{"compound": "the aqueous cleavage of the Si-O bond of Si(OH)3-OPO(OH)2 (a cluster model of phosphosilicate glass) by water (helped by H3PO4)", "system": "3 further explicit waters, etchant at 1 mol/L, associative path", "method": "r2SCAN-D4/SMD//B3LYP-D4", "remark": "this method missed its lab check; the change with temperature is unreliable", "common logarithm of the transition-state theory (TST) rate per bond per second in 1 molar etchant at 80 °C": 5.3, "common logarithm of the transition-state theory (TST) rate per bond per second in 1 molar etchant at 160 °C": 6.1}
{"compound": "H3PO4-assisted hydrolysis of the Si-O bond in Si(OH)3-OB(OH)2 (a borosilicate glass cluster model) in aqueous solution", "system": "3 extra explicit H2O, [etchant] = 1 M, associative pathway", "method": "r2SCAN-D4/SMD//B3LYP-D4", "remark": "this method missed its lab check; the change with temperature is unreliable", "common logarithm of the transition-state theory (TST) rate per bond per second in 1 molar etchant at 80 °C": 1.9, "common logarithm of the transition-state theory (TST) rate per bond per second in 1 molar etchant at 160 °C": 1.9}
{"compound": "aqueous Si–N hydrolysis of the Si(NHSiH3)(NH2)2-NHSiH3 cluster model of SiN_x with water as the attacking species", "system": "3 additional explicit water molecules, pure water, associative mechanism", "method": "PBE0-D3(BJ)/SMD//B3LYP-D4", "remark": "this method missed its lab check; the change with temperature is unreliable; ωB97M-V's Si-N barriers are far below those from measured etch rates", "log10 k (Eyring, per bond, k in s⁻¹, 80 °C, pure water)": 0.4, "log10 k (Eyring, per bond, k in s⁻¹, 160 °C, pure water)": 1.1}
{"compound": "rupture of the Si–N linkage upon HF2⁻ attack on Si(NH2)2F–NHSiH3 (a molecular model of silicon nitride) in aqueous media", "system": "2 extra explicit H2O, [etchant] = 1 M, associative pathway", "method": "DLPNO-CCSD(T)/CBS//B3LYP-D4 plus ωB97M-V/SMD solvation", "remark": "this method missed its lab check; the change with temperature is unreliable; probably overstates the barrier, as another protonated group would leave first; ωB97M-V's Si-N barriers are far below those from measured etch rates", "common logarithm of the transition-state theory (TST) rate per bond per second in 1 molar etchant at 80 °C": 3.8}
{"compound": "aqueous cleavage of the Si-O bond of Si(OH)3-OH by water (helped by H3PO4)", "system": "3 extra explicit H2O, [etchant] = 1 M, associative pathway", "method": "LC-ωPBE-D3(BJ)/SMD//B3LYP-D4", "remark": "this method missed its lab check; the change with temperature is unreliable", "common logarithm of the transition-state theory (TST) rate per bond per second in 1 molar etchant at 80 °C": -0.4, "common logarithm of the transition-state theory (TST) rate per bond per second in 1 molar etchant at 160 °C": 0.1}
{"compound": "aqueous cleavage of the Ge-Si bond of Ge(OSiH3)(SiH3)2-SiH3 (a cluster model of SiGe under its native oxide) by water", "system": "neat H₂O, direct path not via an adduct, 3 added explicit H₂O", "method": "ωB97M-V/C-PCM//B3LYP-D4", "remark": "this method missed its lab check; the change with temperature is unreliable; ωB97M-V's barriers for Ge and SiGe are far above those from measured etch rates", "log10 k (Eyring, per bond, k in s⁻¹, 80 °C, pure water)": -13.9, "log10 k (Eyring, per bond, k in s⁻¹, 160 °C, pure water)": -10.4}
{"compound": "aqueous cleavage of the Si-O bond of Si(CH3)2(CH2OC(O)(C(CH3)(=CH2)))-OCH2CH3 by OH⁻", "system": "3 extra explicit H2O, [etchant] = 1 M, associative pathway", "method": "PBE0-D3(BJ)/SMD//B3LYP-D4", "remark": "this method missed its lab check; the change with temperature is unreliable", "common logarithm of the transition-state theory (TST) rate per bond per second in 1 molar etchant at 80 °C": 1.6}
{"compound": "aqueous cleavage of the Al-O bond of [Al(OH)3-OSi(OH)3]⁻ (a cluster model of a silicate of Al) by acid hydrolysis with H3O⁺", "system": "with 3 extra water molecules treated explicitly, 1 mol L⁻¹ etchant, via hydrolysis", "method": "ωB97M-V/C-PCM//B3LYP-D4", "remark": "this method missed its lab check; the change with temperature is unreliable; the metal has fewer neighbors than in many solids, so may react far more easily than its film; the metal may hold too few waters; ωB97M-V's barriers on metals are below measured ones; forms with a further bridge, which can be much lower, were left out", "common logarithm of the transition-state theory (TST) rate per bond per second in 1 molar etchant at 80 °C": 6.3, "common logarithm of the transition-state theory (TST) rate per bond per second in 1 molar etchant at 160 °C": 7.5}
{"compound": "Ge–H bond scission by HF(aq) in the Ge(SiH3)2(OH)–H cluster model of SiGe", "system": "3 extra explicit H2O, [etchant] = 1 M, associative pathway", "method": "ωB97M-V/C-PCM//B3LYP-D4", "remark": "this method missed its lab check; the change with temperature is unreliable; ωB97M-V's barriers for Ge and SiGe are far above those from measured etch rates", "common logarithm of the transition-state theory (TST) rate per bond per second in 1 molar etchant at 80 °C": -8.3}
{"compound": "aqueous etch step in which OH⁻ breaks the Si-N bond of Si(OH)2-NH in silicon nitride modeled as the ring cluster Si(OH)2NH(SiH2NH)", "system": "3 extra explicit H2O, [etchant] = 1 M, associative pathway", "method": "PBE0-D3(BJ)/SMD//B3LYP-D4", "remark": "this method missed its lab check; the change with temperature is unreliable; ωB97M-V's Si-N barriers are far below those from measured etch rates", "common logarithm of the transition-state theory (TST) rate per bond per second in 1 molar etchant at 80 °C": 4.9}
{"compound": "aqueous-phase Si–N bond breaking by HCl in silicon nitride modeled by the SiF3-N(SiH3)2 cluster", "system": "3 extra explicit H2O, [preassociated etchant] = 1 M, associative mechanism", "method": "ωB97M-V/C-PCM//B3LYP-D4", "remark": "this method missed its lab check; the change with temperature is unreliable; ωB97M-V's Si-N barriers are far below those from measured etch rates", "log10 of the pseudo-first-order Eyring rate constant per bond in s⁻¹ at 80 °C and 1 mol/L preassociated etchant": 1.6}
{"compound": "the aqueous cleavage of the Si-O bond of Si(OH)F2-OSiH3 (a cluster model of SiO2) by water (helped by ethylenediamine)", "system": "3 further explicit waters, etchant at 1 mol/L, associative path", "method": "r2SCAN-D4/SMD//B3LYP-D4", "remark": "this method missed its lab check; the change with temperature is unreliable", "common logarithm of the transition-state theory (TST) rate per bond per second in 1 molar etchant at 80 °C": 6.8}